crystal	space group	case	theory	near-Fermi-level density of states (DOS, window half-width ≈ 0.4 eV) [states/eV per atom]
Ta6GeSe11	P31m	middle pair	HSE06+D3(BJ)	0.551